HSE06 gives Hf3Ru2Ni [P4/mmm] a lowest optical phonon at the zone centre (negative if imaginary) of 72.81 cm⁻¹.
r2SCAN predicts that LaIrCoO6 [P312] has a formation energy of -1.78 eV per atom.
r2SCAN gives BaCu4P2 [R-3m] a volume of 16.6 Å³ per atom.
optB88-vdW gives CaCuBiTe3 [P21/m] (remark: doubtful) a hole mass (harmonic mean over directions) of 0.645 m_e.